crystal & system & theory & remark & stable charge across the gap of 4H-SiC [e] \\
\hline
Si dangling bond (backed by three C) with B in place of the Si near the interface of nitrided SiO2 on the polar faces of 4H-SiC & 0.7 Å from interface 1 into the 4H-SiC, Si-face (0001) 4H-SiC in contact with nitrided SiO2 & HSE06 & one site in one model; shallow levels aren't counted & 0.00 \\